DFT results

Formula & Space group & Functional & E$_{f}$ [eV per atom] \\
\hline
Mn2NbMoO6 & R3 & r2SCAN+U & -2.36 \\
GeI$_{3}$Tl & #160 & r2SCAN & -0.45 \\